Computed values

vanadium(IV) selenide (C2/m, monoclinic) | r2SCAN+rVV10 | m(V): 1.26 μB | m(Se): -0.13 μB
MgHgSe₂ (C2/m, monoclinic) | r2SCAN+rVV10 | elastic shear modulus: 17.4 GPa | Young modulus: 44.5 GPa | Poisson ratio (ν): 0.28 | mass per unit volume: 6.54 g/cc | bulk modulus B: 24.5 GPa | elastic anisotropy index Aᵁ: 3.1